Calculated properties

tetragonal Ga2S2Te in I41md, No. 109, +1.5% biaxial strain in the (110) plane by HSE06 => calculated minimum direct band gap 3.011 eV
monoclinic NaTe in C2/m, No. 12 by HSE06 => calculated minimum direct band gap 1.348 eV
wolframite InNbO4, at 2 GPa by DD-RSH-CAM => calculated minimum direct band gap 6.287 eV
tetragonal Rb2TeBr4 in I4/mmm, No. 139 by HSE06 => calculated minimum direct band gap 2.865 eV
hexagonal In2GaAlO6 in P-6m2, No. 187 by LDA => calculated minimum direct band gap 2.095 eV
orthorhombic Rb2Pt3Te4 in Fmmm, No. 69, on the lattice of Cs2Pt3Te4 by HSE06 => calculated minimum direct band gap 1.802 eV
trigonal ZnS in P3m1, No. 156, +2.4% biaxial strain in the (0001) plane by evGW@r²SCAN => calculated minimum direct band gap 3.705 eV [measured: unstrained ZnS (β, zincblende, F-43m): band gap 3.84 eV]
orthorhombic MgCN2 in Pnma, No. 62, at 6 GPa by revTPSS => calculated minimum direct band gap 4.569 eV